DFT results

Q: What does PET-OMat-S (machine-learned potential) give for L12 AgAu3?
A: The formation energy per atom is -0.06 eV/atom.